DFT results

TlHCl<sub>2</sub> [P2<sub>1</sub>/m] | PBEsol | electron effective mass m*: 0.52 m0
HfTaAu [P4/nmm], (100)-oriented surface, 5.1-Å-thick slab | r2SCAN | surface energy per unit area: 2.3 J m-2
PdSn [Pnma], (110) surface, 6.6 Å film | PBEsol | surface energy per unit area: 1.3 J m-2
Ca2Ag [Pnma], (110) surface, 3.5 Å film | r2SCAN+SOC | E<sub>vac</sub> − E<sub>F</sub>: 2.7 eV
BaSi<sub>2</sub> [P4<sub>3</sub>32], Nb<sub>Si</sub>, 1 of 16 replaced | HSE06 (remark: doubtful: it includes the strain energy of another functional's geometry) | substitution energy E<sub>sub</sub>: 1.8 eV
MgHg3STe3 [Cm] | MACE-MPA-0 (machine-learned potential) | average volume per atom: 34 Å^3/atom
Pb<sub>3</sub>Sn<sub>2</sub>S<sub>4</sub>Se [Imm2] | HSE06 | unit-cell edge length a: 4.197 Å | cell parameter along the b axis: 5.953 Å | c-axis lattice parameter: 21.24 Å
CuAu-ordered CuAlSe<sub>2</sub>, Pb<sub>Cu</sub>, 1 of 8 replaced | vdW-DF2 (remark: doubtful: it includes the strain energy of another functional's geometry) | substitution energy E<sub>sub</sub>: 0.8 eV
TiPt<sub>4</sub>Se<sub>5</sub>Te<sub>5</sub> [P3m1], S<sub>Te</sub> (site 2 of 5), 1 of 15 replaced | r2SCAN (remark: doubtful: it includes the strain energy of another functional's geometry) | substitution energy E<sub>sub</sub>: -0.1 eV
WMo<sub>3</sub>S<sub>4</sub>Se<sub>4</sub> [P-6m2], Vac<sub>Se</sub> (q = 0) (next to 3 Mo), supercell size: 36 atoms, reference: pure elements | LDA (remark: doubtful: it includes the strain energy of another functional's geometry) | E<sub>form</sub>: 2.9 eV
Y<sub>2</sub>RuCo [Fm-3m], (110)-oriented surface, 9.4-Å-thick slab | PBEsol | E<sub>vac</sub> − E<sub>F</sub>: 3.6 eV
Li4ZnN2 [R-3m], (11-20) surface, 3.6 Å film | r2SCAN | electron affinity (EA): 2.0 eV
Sr<sub>3</sub>Au<sub>4</sub>Al<sub>2</sub> [C2/m] | PBEsol | lowest zone-center optical phonon frequency (negative if imaginary): 46.29 cm^-1
Ni2AuAgSn4 [C2/m], (010) surface, 8.2 Å film | r2SCAN+rVV10 | surface energy per unit area: 1.3 J m-2
AgAs2 [P21/c], (001) surface, 3.9 Å film | rev-vdW-DF2 | E<sub>vac</sub> − E<sub>F</sub>: 4.9 eV
Mg<sub>3</sub>La<sub>2</sub>Zn<sub>3</sub> [R3m], Ni<sub>Zn</sub> (site 1 of 3), 1 of 12 replaced | r2SCAN | unit-cell edge length a: 5.054 Å | c-axis lattice parameter: 24.70 Å | mean dopant–neighbour distance over the 8 closest atoms: 2.978 Å | atomic volume change ΔΩ/Ω<sub>0</sub>: -1.004 %